Computed values

Formula; Symmetry; System; Theory; Remark; Result
monoclinic hafnium(IV) oxide; -; F–Ti complex (F_O–Ti_Hf), most stable configuration of each charge state; DD-r2SCAN; "the supercell may bias an open shell's anisotropy; not checked against measurements"; "lowest eigenvalue of the elastic dipole tensor in charge state 0 (positive for lattice expansion) -6.1 eV; intermediate eigenvalue of the elastic dipole tensor in charge state 0 (positive for lattice expansion) -2.4 eV; largest principal value of the elastic dipole tensor in charge state 0 (positive for lattice expansion) 0.0 eV"
decomposition of adsorbed CF3CO to adsorbed CF3 and CO over the rhodium (111) surface with 4.0 preadsorbed CO per square nanometer; -; surface cell area 1.01 nm²; RPBE//rev-vdW-DF2; not checked against measurements; reaction energy at infinite separation of the adsorbed species -0.80 eV
WSi2 (tungsten silicide); -; surface step with line direction [1-11] on the (110) plane, C11b structure, unreconstructed, one layer high, from the vicinal (3 2 -1) surface with terraces 9.8 Å wide, lowest-energy edge termination in PBEsol at midway chemical potentials, whose least coordinated atom is Si with 5 neighbours, stoichiometric, for the W atom with 9 neighbours within 3.13 Å; PBEsol; -; "outward relaxation perpendicular to the vicinal surface relative to the bulk-terminated position -0.02 Å; mean bond strain with respect to the bulk crystal 0.0 %; εd − EF (occupied states only) -2.64 eV"
the fourth transition state in the aqueous cleavage of the Ge-O bond of Ge(OH)3-OGeH3 (a cluster model of GeO2) by water; -; "3 further explicit waters, in pure water, associative path; at this point: Ge-O breaks"; ωB97M-V/SMD//B3LYP-D4; -; "Wiberg bond order (WBO) of the germanium–oxygen bond to the leaving group 0.21; intrinsic atomic orbital (IAO) charge on the Ge center 1.74 e; IAO charge q(O) of the leaving atom -0.83 e"
dissociation of adsorbed B2 to 2 adsorbed B atoms on the Si termination of tetragonal MoSi2(112); -; -; harmonic transition-state theory on optB88-vdW//rev-vdW-DF2; "the same calculation in rev-vdW-DF2 missed its lab check on barriers; the surface itself rearranges; an adsorbed atom has sunk below the surface; the barrier may be far too high, as the path may not begin at the reactant's lowest pose; only an estimate, as no saddle converged"; log₁₀(k_−1/s⁻¹), reverse step, per site with θ = 1 for each reacting adsorbate, T = 300 °C 3.7
gas-phase reaction Si(NEtMe)4 + HF → SiF(NEtMe)3 + HNEtMe; -; -; transition-state theory on PBE0-D3(BJ); "not checked against measurements; the barrier from the reactants' complex may be much higher"; "log10 of the pseudo-first-order rate constant in s⁻¹ at 100 Pa of co-reactant and 200 °C -2.7; log10 of the pseudo-first-order rate constant in s⁻¹ at 100 Pa of co-reactant and 300 °C -2.0; log10 of the pseudo-first-order rate constant in s⁻¹ at 100 Pa of co-reactant and 400 °C -1.4"
coherent interface of Cu(111) with Ru(0001); -; commensurate 1:1 supercell, rotated 0°, with Ru strained -6.5%/-6.5%; RPBE; "not checked against measurements; an idealized interface; the partner is strained, as a thick film wouldn't be; a lower structure may exist; the partner has distorted"; work of cleavage in Cu, interfacial layer retained at the interface 2.10 J m-2
aqueous cleavage of the Sn-O bond of Sn(CH3)(OH)2-OSn(OH)2CH3 (a cluster model of a tin-oxo resist) by acetic acid; -; 3 additional explicit water molecules, 1 M etchant, pathway in which the metal first binds the incoming group; ωB97M-V/C-PCM//B3LYP-D4; "this method missed its lab check; includes the metal's uptake of water; the metal may hold too few waters; forms with a further bridge, which can be much lower, were left out"; "relative Gibbs energy of the pre-reactive complex (25 °C, separated reactants as zero) 0.2 kJ/mol; relative free energy of the pre-cleavage intermediate carrying a new non-aqua ligand on the metal (25 °C, sum of isolated reactants set to zero) -31.9 kJ/mol; Gibbs free energy of the product complex relative to the separated reactants at 25 °C -14.8 kJ/mol"
β-gallium sesquioxide; C2/m, No. 12; N–N complex (N_O–N_O), charge -1, spin 1/2, on the O site with 3 Ga at a mean 1.87 Å and the O site with 3 Ga at a mean 1.87 Å, about C2h symmetry, nucleus: Ga with 1 N at 1.90 Å and 5 O at 1.97 to 2.15 Å, 1.9 Å from the atom with the most spin, mean of 2 alike; HSE06; "this charge is never the stable one; the isotropic part lacks core polarization"; "⁶⁹Ga isotropic hyperfine coupling -82.5 MHz; axial hyperfine coupling constant b of ⁶⁹Ga (with A∥ = a + 2b) 1.87 MHz"
Cl–H bond scission in adsorbed HCl on Mo(110) with a Cl precoverage of 5.3 × 10^14 cm⁻²; -; surface cell area 1.12 nm²; harmonic transition-state theory on r2SCAN+rVV10//rev-vdW-DF2; "the same calculation in rev-vdW-DF2 missed its lab check on clean surfaces' barriers; the layer rearranges into a higher form than its reference, and a lower one may exist; the saddle is mainly another motion than the bond's breaking"; log₁₀(k_−1/s⁻¹), reverse step, per site with θ = 1 for each reacting adsorbate, T = 300 °C -5.3
amorphous InGaZnO4 of low density (5.53 g/cm³); -; "O atom (bonded to 4 In; 3.56 Å from the defect) at interstitial H (charge -1; as a hydroxyl; nearest metals Zn at 2.4 Å, Ga at 2.4 Å, Ga at 2.5 Å, Ga at 2.6 Å and In at 2.7 Å)"; HSE06 on r2SCAN geometries; "such values missed their lab check; a learned potential made the glass; metals trap two of the electrons, and in HSE06 such forms are almost never as stable as charge +1; includes a lasting rearrangement of the glass"; ¹⁷O NMR quadrupolar coupling parameter C_Q -1.60 MHz
a-Si4O5N2; -; reaction Si-O + H2O → Si-OH + H-O of one molecule with one Si-O bond, one site picked for a low-lying TS, d(Si–O) = 1.65 Å, ∠Si–O–Si = 91°, attacked Si bound to 2 O + 2 N, leaving O to 2 Si; r2SCAN+rVV10; "this method missed its lab check on reaction energies; a learned potential made the glass"; reaction energy relative to the gas-phase molecule and the pristine glass (negative = exothermic) -1.21 eV
3C-SiC (F-43m) with In on 3.12% of the C sites (1.5×10²¹ cm⁻³); -; periodic array of neutral dopants, at the undoped r2SCAN lattice; r2SCAN; not checked against measurements; "mean linear strain ε_lin if the fixed-cell constraint were released 1.133 %; ratio of linear lattice strain to dopant concentration, ε/N 7.49 Å³; theoretical band gap change due to dopant-induced lattice strain alone 0.022 eV"
the reaction Ti(NH2)F3* → Ti(HF)(NH)F2* on N/Ti-terminated TiN(100); -; -; harmonic transition-state theory on rev-vdW-DF2; this method missed its lab check on barriers; "lg(k_fwd/s⁻¹) at 200 °C -14.2; lg(k_fwd/s⁻¹) at 300 °C -9.1; lg(k_fwd/s⁻¹) at 400 °C -5.6; log₁₀ of the backward rate constant kb (s⁻¹) at 300 °C 10.8"
(11-20) slab in vacuum with 10 cation layers cleaved from bulk wurtzite ZnO (space group P6_3mc); -; double-sided HCl adsorption, 1 per side per 29 Å² cell; r2SCAN+rVV10; "not checked against measurements; sensitive to the arrangement of H; the k-mesh can miss a band edge"; "average ionization potential of the two surfaces 7.14 eV; average electron affinity (EA) of the top and bottom surfaces 5.64 eV; theoretical bandgap energy (counting any surface states) 1.50 eV"
amorphous SiOCN with 11% H (modelled as Si40O40N18C10H14); -; reaction Si-N + HCl → Si-Cl + H-N of one molecule with one Si-N bond, at one 1.74 Å bond picked as typical, with the attacked Si bonded to 3 O and 1 N, and the leaving N to 1 H and 2 Si at angles of 107° and 139° to the bond; rev-vdW-DF2 on r2SCAN+rVV10 geometries; "not checked against measurements; the glass is a bond-switching model"; energy of the pre-reaction complex relative to the gas-phase molecule and the bare glass -0.48 eV
single Sb atom on unsupported 1H-phase MoTe2 monolayer with one substitutional O at an upper-face Te site; -; -; r2SCAN+rVV10; "not checked against measurements; assumes that the spin changes freely"; "out-of-plane diffusion barrier across the sheet from the top side, from the landing site 2.41 eV; energy barrier for penetration through the sheet from below, measured from the landing site 2.22 eV"
P21/c HfO2 with 6.25% of the cations replaced by Ti; -; Hf30Ti2O64 SQS supercell, one configuration, matched to the polar phase's (001) plane at 0% biaxial strain, own lowest-energy orientation; HSE06 on r2SCAN+rVV10 geometries; not checked against measurements; theoretical bandgap energy (counting any defect levels) 4.72 eV
amorphous SiO2 surface bearing 4.1 OH groups per nm²; -; "reaction O-[C4H12NSi]* + HfCp(OMe)3 → O-Hf(C5H5)(OMe)2* + [C4H12NSi]OMe (HfCp(OMe)3 = (cyclopentadienyl)trimethoxohafnium) at a full inhibitor layer of bis(dimethylamino)dimethylsilane (bound by SiMe2(NMe2)2 + H* → SiC4H12N* + C2H7N; 2.1 per nm²), 1.45 nm² supercell"; ωB97M-V//r2SCAN+rVV10; "not checked against measurements; one patch of a glass that a learned potential made; the separated products may be too high; the slab has a lower form"; E(separated products) − E(separated reactants) -0.16 eV
near-interfacial V_O center in the Al2O3 (amorphous)/β-Ga2O3(-201) stack; -; 5.4 Å into the amorphous Al2O3 from interface 2, at a site bonded to 3 Al, Fermi level at the VBM of β-Ga2O3, against O2 molecules; r2SCAN; "one site in one model; not converged with the cell's size; a lower structure may be missing; not checked against measurements"; defect formation energy E_f for q = +2 -0.45 eV
IrSi (iridium monosilicide); Pnma, No. 62; isolated [001] nanowire with a diameter of 0.42 nm, made, 6-atom Ir3Si3 repeat unit; r2SCAN; "partly reconstructed from the ideal cut; magnetic here, unlike the bulk, perhaps spuriously"; "largest local magnetic moment on any atom 0.35 μ_B; minimum atomic magnetic moment m_min (negative when opposite to the largest moment) 0.01 μ_B; net magnetic moment per 6-atom cell (sum of atomic moments) 0.72 μ_B"
cleavage of free CrOF3⁺ into CrOF2 and F with the charge retained on the F fragment; -; -; ωB97M-V//ωB97X-D3(BJ); "not checked against measurements; unsure, as CCSD(T) disagrees; the double hybrid and the other functionals disagree"; energy of dissociation at 0 K 9.28 eV
gas-phase reaction NiBr → Ni + Br; -; -; PBE0-D3(BJ); a ground state's spin is unsure; "bond dissociation enthalpy, ΔH_298 320.1 kJ/mol; entropy of reaction at 298 K and 1 bar 98 J/(mol K)"
solid Zn4(C5H9O)4(Et)4 (C5H9O has SMILES [O-]C1CCCC1); -; P21 molecular crystal, primitive cell of 2 formula units; rev-vdW-DF2; -; "ρ 1.521 g/cm³; lattice parameter along the unique axis 19.103 Å"